DFT results

## MgZr4Rh (P4/mmm)
DFT (r2SCAN) results
volume: 21.3 Å³/atom

## Pt6GaSi (platinum gallium silicide) (I-42m, tetragonal)
DFT (r2SCAN) results
volume: 14.9 Å³/atom

## Rb4AmO4 (rubidium americium oxide) (C2/m, monoclinic)
DFT (r2SCAN) results
volume: 21.7 Å³/atom

## Ca2NiSi2 (calcium nickel silicide) (C2/m, monoclinic)
DFT (r2SCAN) results
volume: 20.1 Å³/atom